chalcopyrite ZnSiAs2 in I-42d by DFT (PBEsol) → c44 57.84 GPa, Poisson's ratio (Voigt–Reuss–Hill average) 0.254, polycrystalline longitudinal elastic wave velocity v_l 5.330 km s⁻¹, polycrystalline shear wave velocity 3.059 km s⁻¹, Debye temperature from elastic constants 364.5 K; vs experiment: Debye temperature 346.6 K (calorimetric, T to 0 K, heat capacity)
Hf2V3Fe in P63/mmc by PET-OMat-S (machine-learned potential) → c44 33.53 GPa, Poisson's ratio (Voigt–Reuss–Hill average) 0.386, polycrystalline longitudinal elastic wave velocity v_l 4.473 km s⁻¹, polycrystalline shear wave velocity 1.929 km s⁻¹, Debye temperature from elastic constants 259.3 K
Mg5S4Te in I4/m by PET-OMAD-S (machine-learned potential) → c44 42.55 GPa, max. Γ phonon freq. (computed cell) 337.8 1/cm, Poisson's ratio (Voigt–Reuss–Hill average) 0.223, polycrystalline longitudinal elastic wave velocity v_l 6.149 km s⁻¹, polycrystalline shear wave velocity 3.672 km s⁻¹, Debye temperature from elastic constants 452.7 K
Ag2CuAl2 in R3m by SevenNet-l3i5 (machine-learned potential) → c44 25.05 GPa, Poisson's ratio (Voigt–Reuss–Hill average) 0.370, polycrystalline longitudinal elastic wave velocity v_l 4.311 km s⁻¹, polycrystalline shear wave velocity 1.959 km s⁻¹, Debye temperature from elastic constants 260.7 K
TiAuAl in P-6m2 by PET-OMat-S (machine-learned potential) → c44 52.70 GPa, Poisson's ratio (Voigt–Reuss–Hill average) 0.295, polycrystalline longitudinal elastic wave velocity v_l 4.726 km s⁻¹, polycrystalline shear wave velocity 2.547 km s⁻¹, Debye temperature from elastic constants 330.7 K
IrRh6Co7 in P3m1 by PET-OMat-S (machine-learned potential) → c44 85.51 GPa, Poisson's ratio (Voigt–Reuss–Hill average) 0.266
GdScSb in P4/nmm by MACE-MPA-0 (machine-learned potential) → c44 21.61 GPa, Poisson's ratio (Voigt–Reuss–Hill average) 0.296, polycrystalline longitudinal elastic wave velocity v_l 4.039 km s⁻¹, polycrystalline shear wave velocity 2.172 km s⁻¹, Debye temperature from elastic constants 243.5 K
Hg5S2Te3 in I-4m2 by Stillinger-Weber (force field) → c44 20.93 GPa, Poisson's ratio (Voigt–Reuss–Hill average) 0.352, polycrystalline longitudinal elastic wave velocity v_l 2.984 km s⁻¹, polycrystalline shear wave velocity 1.426 km s⁻¹, Debye temperature from elastic constants 153.7 K
CaTlInPbBr6 in R3 by SevenNet-0 (machine-learned potential) → c44 5.33 GPa, max. Γ phonon freq. (computed cell) 161.0 1/cm, energy of mixing ΔE_mix (reference states: CaIn2PbBr6 and CaTl2PbBr6, both in space group R3) -0.647 meV atom⁻¹, Poisson's ratio (Voigt–Reuss–Hill average) 0.397, polycrystalline longitudinal elastic wave velocity v_l 2.340 km s⁻¹, polycrystalline shear wave velocity 0.969 km s⁻¹
TaPd8 in I4/mmm by EAM (force field) → c44 72.96 GPa, Poisson's ratio (Voigt–Reuss–Hill average) 0.408, polycrystalline longitudinal elastic wave velocity v_l 4.120 km s⁻¹, polycrystalline shear wave velocity 1.620 km s⁻¹, Debye temperature from elastic constants 221.0 K
PtPd2Al in I4/mcm by PET-OMAD-S (machine-learned potential) → c44 79.34 GPa, Poisson's ratio (Voigt–Reuss–Hill average) 0.378, polycrystalline longitudinal elastic wave velocity v_l 4.525 km s⁻¹, polycrystalline shear wave velocity 2.003 km s⁻¹, Debye temperature from elastic constants 277.2 K
MoIr3Al2 in P4/mmm by MACE-MPA-0 (machine-learned potential) → c44 161.0 GPa, Poisson's ratio (Voigt–Reuss–Hill average) 0.285, polycrystalline longitudinal elastic wave velocity v_l 5.869 km s⁻¹, polycrystalline shear wave velocity 3.217 km s⁻¹, Debye temperature from elastic constants 442.3 K
GaAlO3 in R3c by DFT (PBEsol) → c44 109.2 GPa, Poisson's ratio (Voigt–Reuss–Hill average) 0.273, polycrystalline longitudinal elastic wave velocity v_l 8.640 km s⁻¹, polycrystalline shear wave velocity 4.829 km s⁻¹, Debye temperature from elastic constants 766.1 K
Ag2TlAlS4 in I-4 by DFT (LDA) → c44 21.90 GPa, Poisson's ratio (Voigt–Reuss–Hill average) 0.390, polycrystalline longitudinal elastic wave velocity v_l 4.148 km s⁻¹, polycrystalline shear wave velocity 1.760 km s⁻¹, Debye temperature from elastic constants 210.1 K
SrCaNF in R3m by PET-MAD-S 1.6 (machine-learned potential) → c44 40.14 GPa, Poisson's ratio (Voigt–Reuss–Hill average) 0.225, polycrystalline longitudinal elastic wave velocity v_l 5.541 km s⁻¹, polycrystalline shear wave velocity 3.302 km s⁻¹, Debye temperature from elastic constants 421.6 K
GaAl4As2Sb3 in I-4m2 by PET-OMat-S+D3(BJ) (machine-learned potential) → c44 41.12 GPa, Poisson's ratio (Voigt–Reuss–Hill average) 0.273, Vickers hardness predicted by an empirical model 4.787 GPa, polycrystalline longitudinal elastic wave velocity v_l 4.838 km s⁻¹, polycrystalline shear wave velocity 2.704 km s⁻¹, Debye temperature from elastic constants 300.5 K
Ga2AlNAs2 in P3m1 by MACE-MPA-0 (machine-learned potential) → c44 28.49 GPa, Poisson's ratio (Voigt–Reuss–Hill average) 0.362, Vickers hardness predicted by an empirical model 3.294 GPa
SrAcO2I in I4mm by DFT (PBEsol) → c44 7.01 GPa, Poisson's ratio (Voigt–Reuss–Hill average) 0.291, polycrystalline longitudinal elastic wave velocity v_l 3.034 km s⁻¹, polycrystalline shear wave velocity 1.647 km s⁻¹, Debye temperature from elastic constants 187.6 K
Y4InSnC2 in P-6m2 by PET-OMAD-S (machine-learned potential) → c44 35.47 GPa, Poisson's ratio (Voigt–Reuss–Hill average) 0.273, polycrystalline longitudinal elastic wave velocity v_l 4.565 km s⁻¹, polycrystalline shear wave velocity 2.551 km s⁻¹, Debye temperature from elastic constants 302.0 K
Li2PbF6 in P-31m by PET-MAD-S 1.6 (machine-learned potential) → c44 48.25 GPa, Poisson's ratio (Voigt–Reuss–Hill average) 0.250, polycrystalline longitudinal elastic wave velocity v_l 4.476 km s⁻¹, polycrystalline shear wave velocity 2.584 km s⁻¹, Debye temperature from elastic constants 380.7 K
RuCoCu2 in P4/mmm by DFT (r2SCAN) (remark: doubtful) → c44 105.9 GPa, Poisson's ratio (Voigt–Reuss–Hill average) 0.383, polycrystalline longitudinal elastic wave velocity v_l 5.136 km s⁻¹, polycrystalline shear wave velocity 2.238 km s⁻¹, Debye temperature from elastic constants 327.4 K
Hf4AlP in P4/mcc by PET-OMAD-S (machine-learned potential) → c44 79.98 GPa, Poisson's ratio (Voigt–Reuss–Hill average) 0.258, polycrystalline longitudinal elastic wave velocity v_l 4.231 km s⁻¹, polycrystalline shear wave velocity 2.415 km s⁻¹, Debye temperature from elastic constants 302.3 K
CaRu4Ge6 in I-42m by DFT (PBEsol) → c44 76.63 GPa, Poisson's ratio (Voigt–Reuss–Hill average) 0.308, polycrystalline longitudinal elastic wave velocity v_l 5.505 km s⁻¹, polycrystalline shear wave velocity 2.901 km s⁻¹, Debye temperature from elastic constants 373.7 K
LN-type zinc metastannate by DFT (PBEsol) → c44 73.18 GPa, Poisson's ratio (Voigt–Reuss–Hill average) 0.316, polycrystalline longitudinal elastic wave velocity v_l 6.495 km s⁻¹, polycrystalline shear wave velocity 3.370 km s⁻¹, Debye temperature from elastic constants 501.4 K